Within RPBE//r²SCAN+rVV10, the reaction Zn(C2H5)2(g) → ZnC2H5* + C2H5* (dissociative adsorption; ZnC2H5 goes to the Sb atom and C2H5 to the In atom) at two bonded surface atoms (bare In and bare Sb) on clean (110) surface of InSb (1.80 nm² cell) (remark: r2SCAN+rVV10 missed its lab check on barriers) is found to have an activation barrier relative to the adsorbed state of 0.35 eV, an ETS − E(separated reactants) of 0.67 eV, an activation energy for the back reaction of 0.62 eV and a maximum uphill energy along the reaction pathway, from any state to any later one of 0.67 eV.
The reaction O-AlMe(OiPr)* + O3 → O-AlMe(OCMe2-OOOH)* (oxidant's insertion; following O-H* + AlMe2(OiPr) → O-AlMe(OiPr)* + CH4; the grafted Al is bonded to one O and one OH of the surface) on hydroxylated α-Al2O3(0001) surface (15.3 bridging OH nm⁻²) (1.37 nm² cell) was studied in RPBE//r²SCAN+rVV10 (remark: not checked against measurements; a barrierless path may exist; a higher saddle may lie on the way; a lower path may exist; a spin crossing wasn't calculated; an electron probably moves on adsorption; its electronic state is in doubt; one determinant describes ozone poorly; the surface has already gained unpaired spins), where its activation barrier relative to the adsorbed state equals 0.41 eV.
Within HSE06-D3(BJ)//r²SCAN+rVV10, the ligand transfer F* + TiCl4 → Cl* + TiFCl3, which hands Cl to the added Zr atom (originally bonded to 6 F; already with 2 Cl in place of as many F) on (100) surface of β-ZrF4 with one ZrF4 unit added (1.54 nm² cell) (remark: r2SCAN+rVV10 missed its lab check on barriers; no saddle was found; other bonds change too) is found to have an activation barrier relative to the adsorbed state of 0.97 eV and an overall barrier including desorption (largest rise from any state to a later one) of 0.97 eV.
The reaction Si-O + NH3 → Si-NH2 + H-O of one molecule with one Si-O bond in glassy SiO2 of low density (at one 1.63 Å bond picked as typical, with the attacked Si bonded to 4 O, and the leaving O to 2 Si at an angle of 127° to the bond) was studied in PBE0-D3(BJ) on r²SCAN+rVV10 geometries (remark: barely checked against measurements; the glass is a bond-switching model; other bonds change too; probably about 0.2 eV too low, to judge by coupled cluster on molecules; includes the molecule's move from another atom, where it may react more easily), where its barrier height from the molecule's lowest-energy configuration adjacent to the bond equals 2.43 eV.
The reaction NH2N(CH3)2(g) → NH2* + N(CH3)2* (dissociative adsorption; NH2 goes to the Sb atom and N(CH3)2 to the Ga atom) at two bonded surface atoms (bare Ga and bare Sb) on clean (110) surface of GaSb (1.58 nm² cell) was studied in rev-vdW-DF2//r²SCAN+rVV10 (remark: r2SCAN+rVV10 missed its lab check on barriers; its electronic state is in doubt), where its activation barrier relative to the adsorbed state equals 1.30 eV, its ETS − E(separated reactants) equals 0.17 eV and its activation energy for the back reaction equals 1.42 eV.
Within r²SCAN+rVV10, the etch step (*N)SiF3 + HCl(g) + NH3(g) → *NH + NH3(g) + SiClF3(g) (HCl breaking the last Si-N back bond, with NH3 as the proton's relay; once the site has reacted with 2 HF) on β-Si3N4(0001) surface with 6.0 NH2 groups and 6.0 NH groups per nm² (1.50 nm² cell) (remark: this method missed its lab check on barriers; a higher saddle may lie on the way; a proton is already shared or passed in the adsorbed state) is found to have an activation barrier relative to the adsorbed reactants of 1.29 eV and an overall energy barrier (largest increase from any state to a subsequent one, including desorption) of 1.62 eV.
Within r²SCAN+rVV10, the etch step SF4(g) → F (on 1 Cu) + SF3 (on 1 O), with the surface's Cu-Cu, Cu-Cu, Cu-Cu, Cu-Cu and Cu-Cu formed, and Cu-Cu, Cu-Cu, Cu-Cu, Cu-Cu and Cu-Cu parted (SF4 breaking its S-F bond) on bare Cu2O(111) (1.24 nm² cell) (remark: not checked against measurements; a higher saddle may lie on the way; no saddle was found; the barrier from the intact adsorbed state is unknown; the reference surface relaxed to a lower form; the saddle covers only a later part of the step; the surface is metastable, as it has a lower form) is found to have an energy barrier measured from the path's initial state of 0.00 eV.
The reaction Ti-O + NH3 → Ti-NH2 + H-O of one molecule with one Ti-O bond in glassy TiSi2O6 (at one 1.93 Å bond picked as typical, with the attacked Ti bonded to 5 O, and the leaving O to 3 Ti at angles of 92° and 128° to the bond) was studied in r²SCAN+rVV10 (remark: barely checked against measurements; a learned potential made the glass; other bonds change too; probably about 0.2 eV too low, to judge by coupled cluster on molecules; the search is unsure in glasses with a metal; includes the molecule's move from another atom, where it may react more easily), where its barrier height from the molecule's lowest-energy configuration adjacent to the bond equals 2.19 eV.
The ligand transfer F* + AlH(CH3)2 → H* + AlF(CH3)2, which hands H to a top Hf atom (originally bonded to 6 F) on (100) HfF4 surface (1.52 nm² cell) was studied in r²SCAN+rVV10 (remark: this method missed its lab check on barriers; a higher saddle may lie on the way; a lower path may exist), where its activation barrier relative to the adsorbed state equals 0.60 eV, its ETS − E_separated reactants equals -1.33 eV, its reverse activation barrier relative to the adsorbed products equals 0.32 eV and its overall barrier including desorption (largest rise from any state to a later one) equals 2.38 eV.
Within PBE0-D3(BJ) on r²SCAN+rVV10 geometries, the reaction Ge-Ge + H2S → Ge-SH + H-Ge of one molecule with one Ge-Ge bond in glassy GeSe (at one 2.72 Å bond picked as typical, with the attacked Ge bonded to 2 Se and 1 Ge, and the leaving Ge to 2 Se and 2 Ge at angles of 114°, 115° and 127° to the bond) (remark: barely checked against measurements; a learned potential made the glass; other bonds change too; probably about 0.2 eV too low, to judge by coupled cluster on molecules) is found to have a barrier height from the molecule's lowest-energy configuration adjacent to the bond of 0.28 eV.
Within RPBE//r²SCAN+rVV10, the reaction O-H* + AlMe3 → O-AlMe2* + CH4 (first ligand exchange) on GaN(0001), with OH on three in four of the top Ga atoms and H2O on the rest (1.05 nm² cell) (remark: r2SCAN+rVV10 missed its lab check on barriers; other bonds change too; the polar slab has an unscreened field) is found to have an activation barrier relative to the adsorbed state of 0.38 eV.
Within rev-vdW-DF2//r²SCAN+rVV10, the reaction Si3H8(g) → Si3H7* + H* (dissociative adsorption) at the two atoms of one dimer (bare Ge and bare Ge) on clean germanium (001) surface with a 2×1 reconstruction (2.56 nm² cell) (remark: r2SCAN+rVV10 missed its lab check on barriers) is found to have an activation barrier relative to the adsorbed state of 0.56 eV, an ETS − E(separated reactants) of -0.07 eV, an activation energy for the back reaction of 1.46 eV and a maximum uphill energy along the reaction pathway, from any state to any later one of 0.56 eV.